Calculated properties

crystal & space group & system & method & remark & substitution energy [eV] \\
\hline
Ti$_2$PdAl$_8$ & #123 & Hf-on-Ti substitution, 1 in every 8 substituted & optB88-vdW & doubtful: it includes the strain energy of another functional's geometry & -0.08 \\